PBEsol+SOC run on cobalt(II) oxide [R3m] finished: calculated band gap = 0.0 eV
GGA-PBEsol run on Hf4TaW3Si4 [I-42m], (001)-plane biaxial strain: -2.25%, cell clamped out of plane finished: lowest optical phonon at the zone centre (negative if imaginary) = -34.11 cm⁻¹
MACE-MPA-0 (machine-learned potential) run on HfNb3O6 [R-3] (remark: without LO-TO splitting) finished: highest zone-center phonon = 661 cm⁻¹
evGW0@r²SCAN run on barium orthosilicate [I4/mmm] finished: calculated smallest direct gap = 4.938 eV